Formula	Space group	System	Method	Remark	Result
orthorhombic FeNiB	#46	-	LDA	-	density of electronic states g(E) within roughly 0.2 eV on either side of the Fermi level 0.850 states/eV per atom; spin polarization P close to the Fermi level -34.18 %; highest spin magnetic moment among all atomic sites 1.548 μB
Cs4BaBr6	R-3c	-	PBE	-	density 3.630 g/cm3; mean distance to the closest neighbouring atom 3.399 Å; cell parameter a 14.31 Å; unit-cell parameter c 17.77 Å; mean interatomic distance between barium and its 6 nearest neighbouring atoms 3.200 Å
CrSiTe3	R-3	sheet, 2 layers	PBE	-	VBM depth below vacuum 5.1 eV
orthorhombic CoNi4Si10	#71	point defect Co(Ni)⁰ (site 2 of 2), 30-atom cell	r2SCAN+rVV10	-	density of electronic states g(E) within roughly 0.4 eV on either side of the Fermi level 0.145 states/eV per atom
orthorhombic BaLaGaO4	#19	point defect Ge(Ga), 1 in 4	PBEsol	-	net spin magnetization integrated over the cell 1 μB; highest spin magnetic moment among all atomic sites 0.343 μB
tetragonal ZrCuSiAs	#129	point defect Cu(Si)⁰, 32-atom cell, from the pure elements	PBE	doubtful: it includes the strain energy of another functional's geometry	energy of formation 0.9 eV
LiNbO3-type lithium osmate	-	-	PBE	-	density of electronic states g(E) within roughly 0.2 eV on either side of the Fermi level 0.555 states/eV per atom
orthorhombic PdNiGe2	#31	(100) face, 7.1 Å film	PBEsol	-	work function φ 4.6 eV
monoclinic Ge2Bi2Se5	#8	-	PBEsol	-	cell parameter a 12.76 Å; b lattice parameter 5.735 Å; unit-cell parameter c 9.046 Å; density 6.593 g/cm3; mean distance to the closest neighbouring atom 2.658 Å; mean interatomic distance between bismuth and its 6 nearest neighbouring atoms 2.919 Å
hexagonal Mg2Sn3O8	#186	point defect V(O)⁰ (next to 3 Sn), 26-atom cell	r2SCAN	-	average outward movement of the atoms coordinating the defect site -0.052 Å; largest atomic shift in the host crystal 0.085 Å
orthorhombic MoSeTe	#31	atomically thin sheet, 1 layer	LDA	doubtful: it includes the strain energy of another functional's geometry	heat of formation -0.4 eV atom⁻¹
rhombohedral AgBiPCl	#160	-	r2SCAN+D4	doubtful: it includes the strain energy of another functional's geometry	heat of formation -0.3 eV atom⁻¹